Simulation summary

Compound & Space group & Method & Ratio of absorption cross-section to particle volume for a small sphere suspended in water at wavelengths of 400 to 700 nm [μm²/μm³] & Ratio of absorption cross-section to particle volume for a small sphere suspended in water at wavelengths of 700 to 1350 nm [μm²/μm³] \\
\hline
Ca3Rh4Si4 & #217 & r2SCAN meta-GGA & 22 & 7.8 \\
Ti5SiSb2 & #140 & r2SCAN meta-GGA & 16 & 6.2 \\